{"compound": "ordered Cd₀.₅Mg₀.₅Se₀.₅Te₀.₅", "space_group": "I2₁2₁2₁, #24", "method": "PBEsol+D3(BJ)", "computed bandgap energy [eV]": 1.3}
{"compound": "TiNiCuSi₂", "space_group": "I4̄m2, #119", "method": "HSE06", "bulk modulus B [GPa]": 168}
{"compound": "MgZn₂Te₃", "space_group": "C222₁, #20", "system": "in the CdZn₂Te₃ lattice", "method": "r2SCAN", "mean NN distance [Å]": 2.688, "avg. NN distance at the Mg site (4 neighbors) [Å]": 2.792}
{"compound": "Cd3Ga3Sb3SeS2", "space_group": "Cm", "method": "PBEsol", "remark": "doubtful: it relaxed to a cell whose proportions differ from the given one's by over 8%", "transverse elastic wave velocity in the polycrystal [km s⁻¹]": 2.119, "θ_D from the mean sound velocity [K]": 234.5}